Formula, Symmetry, Method, Total magnetic moment per atom [μ_B/atom]
Ca₂₀PbHgSn₆As₆Se₁₈, No. 164, r2SCAN+rVV10, 0.00